Simulation summary

Si (No. 227), Fe_Si at the 30° Shockley partial, Burgers vector 1/6⟨112⟩, line along ⟨110⟩, glide plane (111), core structure: glide set, with its core atoms paired along the line, one defect per 15.4 Å of line / DFT-r2SCAN (remark: this method missed its lab check) / defect–dislocation binding energy at E_F = E_V + 0.14 eV, positive for attraction: 0.86 eV / defect–dislocation binding energy at E_F = E_V + 0.73 eV, positive for attraction: 0.83 eV